First-principles data

Formula, System, Functional, Remark, ⁶⁷Zn quadrupolar coupling constant C_Q [MHz], Asymmetry parameter of the nuclear quadrupole interaction
low-density a-InGaZnO4 model with ρ = 5.24 g·cm⁻³, "Zn atom (bonded to 4 O; 2.58 Å from the defect) at interstitial H (charge -1; as a hydroxyl; nearest metals In at 2.4 Å, In at 2.5 Å, Zn at 2.6 Å, Zn at 2.8 Å and Ga at 3.1 Å)", DFT-r2SCAN, "such values missed their lab check; a learned potential made the glass; metals trap two of the electrons, and in HSE06 such forms are almost never as stable as charge +1; includes a lasting rearrangement of the glass; the sign means little, as η is near 1", -27.9, 0.95